Simulation summary

the aqueous cleavage of the Si-N bond of SiF3-N(SiH3)2 (a cluster model of silicon nitride) by water, no further explicit waters, etchant at 1 mol/L, an alternative to the lowest path found, associative path
functional: ωB97M-V/SMD//B3LYP-D4
remark: this method missed its lab check; ωB97M-V's Si-N barriers are far below those from measured etch rates
Gibbs energy of activation at 25 °C taken as the largest increase from the reactants or any preceding minimum: 114.4 kJ mol⁻¹